Within PBE0, orthorhombic Cs4Ca4AsPSb2 in Aem2, no. 39 (at a pressure of 4.5 GPa) is found to have a computed E_g (direct) of 3.071 eV. tetragonal Ba2AgMg4Al3 in P-4m2, no. 115 was studied in PET-OMat-S (machine-learned potential), where its lowest zone-center optical phonon frequency (negative if imaginary) equals -50.15 cm-1. Within LDA+U, NaLi2CrO4 in I-42m is found to have a total magnetic moment per atom of 0.12 μB/atom. orthorhombic SnSSe in Pbcm, no. 57 was studied in rVV10, where its mean atomic volume equals 31.0 Å³/atom. cubic GaSnBi2 in Fm-3m, no. 225 was studied in DFT (r2SCAN) (remark: doubtful), where its average band velocity magnitude at E_F equals 10.04 10⁵ m/s. tetragonal CaHfN2 in P4/nmm, no. 129 was studied in hybrid DFT (HSE06), where its ΔE_f equals -1.53 eV/atom. CoAl2 in Fm-3m was studied in DFT (PBEsol), where its lowest zone-center optical phonon frequency (negative if imaginary) equals 282.3 cm-1. Within mBEEF, tetragonal NiGaSe2 in P-4m2, no. 115 (at a pressure of 6 GPa) is found to have a D(E) averaged from about 0.2 eV below to about 0.2 eV above E_F of 0.594 states/eV per atom and an average band velocity magnitude at E_F of 3.183 10⁵ m/s. Within GLLB-SC, monoclinic As2SO2 in C2, no. 5 ((001) plane strained biaxially by +4.5%, remaining dimensions unchanged) is found to have an effective mass of electrons of 1.03 mₑ. Within DFT (PBEsol), orthorhombic WCuAl in Imma, no. 74 is found to have a ΔE_f of -0.10 eV/atom. tetragonal Mg4Pt3In in P4/mmm, no. 123 was studied in vdW-DF-cx (remark: doubtful: it includes the strain energy of another functional's geometry), where its ΔE_f equals -0.64 eV/atom. trigonal Mg6SeS2Te3 in P31m, no. 157 (biaxial ε_∥ = +1%, (0001) plane) was studied in DFT (r2SCAN) (remark: doubtful), where its direction-averaged hole mass m_h (harmonic mean) equals 0.528 mₑ.